DFT results

| Formula | System | Theory | Remark | Thermochemical threshold energy at 0 K [eV] |
|---|---|---|---|---|
| the gas-phase ion-pair formation e⁻ + Mg(OH)(dmap) → Mg(OH)⁻ + dmap⁺ (rearranged) + e⁻ | dmap: 1-dimethylamino-2-propoxo | PBE0-D3(BJ)//ωB97X-D3(BJ) | not checked against measurements | 7.91 |